β-Si$_{3}$N$_{4}$(0001) functionalized with NH$_{2}$ at 6.0/nm² and NH at 6.0/nm², band of the Si-N stretch of NH2 bonded to Hf and Si (mixed with the motion of the slab's own bonds; 4 modes per cell) at the reacting site after the step N-HfCl3* + NH3 → N-HfCl2(NH2)* + HCl (earlier: HfCl4 binds at N-H and loses Cl as HCl), 1.5 nm² per periodic cell by DFT-PBEsol (remark: not checked against measurements; the product may have lower forms; less sure, as it couples to atoms that were held) -> out-of-plane IR intensity per cell 31 km/mol
SiO$_{2}$(101) (α-cristobalite, 4.9 single silanols/nm²), band of the torsion of OH bonded to Si (one mode per cell) at the reacting site before the step O-HfCl3* + H2S → O-HfCl2(SH)* + HCl (earlier: HfCl4 binds at O-H and loses Cl as HCl), 1.6 nm² per periodic cell by DFT-PBEsol (remark: not checked against measurements) -> out-of-plane IR intensity per cell 4.7 km/mol
otherwise H-covered Si(001)-2×1, band of the twist of SiH2 bonded to Cl and Si (one mode per cell) at the reacting site after the step SiH2Cl2(g) → SiH2Cl* + Cl* (at the two atoms of one dimer (bare Si and bare Si)), 2.4 nm² cell by rev-vdW-DF2 (remark: not checked against measurements; the product may have lower forms) -> out-of-plane IR intensity per cell 0.0 km/mol
Ge(100)-(2×1), with one H on each dimer atom, band of the rock of CH3 bonded to C (mixed with the rock of CH2 bonded to C and N; the 3rd highest in wavenumber of 4 such; one mode per cell) at the reacting site after the step Ge-H* + Hf(NEtMe)4 → Ge-Hf(NEtMe)3* + HNEtMe, 1.3 nm² cell by DFT-PBEsol (remark: not checked against measurements; the product may have lower forms) -> out-of-plane IR intensity per cell 0.1 km/mol
hydroxylated α-Al2O3(0001), with 15.3 bridging OH per nm², band of the bend of OH bonded to two Al (the 3rd highest in wavenumber of 3 such; one mode per cell) at the reacting site before the step O-H* + MoCl5 → O-MoCl4* + HCl, 1.4 nm² cell by r2SCAN+rVV10 (remark: not checked against measurements; less sure, as it couples to atoms that were held) -> out-of-plane IR intensity per cell 3.4 km/mol